1. ordered HgS0.25Se0.25Te0.5 (No. 40): GGA-PBEsol ΔE relative to the I-42m configuration -5.499 meV/atom
2. Pd2Pt3Rh (No. 123): r2SCAN meta-GGA volume per atom 15 A^3/atom
3. CoAuO2 (No. 194), -1.5% uniaxial strain along [0001]: r2SCAN meta-GGA volume per atom 11 A^3/atom
4. C6H6N4O2 (No. 2), -1% biaxial strain in the (100) plane: HISS (remark: doubtful) electron effective mass m* 2.52 mₑ
5. C7H6P2 (No. 4): r2SCAN+rVV10 (remark: doubtful: it includes the strain energy of another functional's geometry) ΔEf 0.1 eV per atom
6. Cu2HgSnS4 (I-42m): MS1 reflectance at 589 nm 25.88 %, real refractive index (589 nm) 2.711, k (589 nm) 0.927, real refractive index (193 nm) 2.153, k (193 nm) 1.528
7. Zr2GeAs3 (No. 115): PET-MAD-S 1.6 (machine-learned potential) volume per atom 19 A^3/atom
8. In5Ag (No. 140): SevenNet-l3i5 (machine-learned potential) bulk modulus B0 38 GPa